Calculated properties

HSE06 hybrid DFT predicts that Li2NaRh3S6 (R-3) has a cell parameter a of 6.159 angstrom, a unit-cell parameter c of 17.98 angstrom, a calculated density of 4.537 g/cm3, an average nearest-neighbor distance of 2.455 angstrom, a shortest bond length from S to its first coordination sphere of 2.367 angstrom and a d_max from S to its first coordination shell of 2.752 angstrom. r2SCAN meta-GGA gives GeNiPt2 (Fmmm) a cell parameter a of 7.364 angstrom, a cell parameter along the b axis of 7.691 angstrom, a unit-cell parameter c of 7.848 angstrom, a calculated density of 15.59 g/cm3 and an average nearest-neighbor distance of 2.495 angstrom. r2SCAN meta-GGA gives TiNbN2 (P4/mmm) (-0.8% biaxial strain in the (001) plane) a cell parameter a of 3.046 angstrom, a unit-cell parameter c of 4.337 angstrom, a calculated density of 6.963 g/cm3, an average nearest-neighbor distance of 2.154 angstrom, a shortest bond length from Ti to its first coordination sphere of 2.154 angstrom and a d_max from Ti to its first coordination shell of 2.169 angstrom. r2SCAN meta-GGA predicts that AlCu3Te4 (I-42m) (+1% strain applied along the [001] axis) has a cell parameter a of 5.882 angstrom, a unit-cell parameter c of 12.11 angstrom, a calculated density of 5.769 g/cm3, an average nearest-neighbor distance of 2.560 angstrom, a shortest bond length from Te to its first coordination sphere of 2.548 angstrom and a d_max from Te to its first coordination shell of 2.634 angstrom.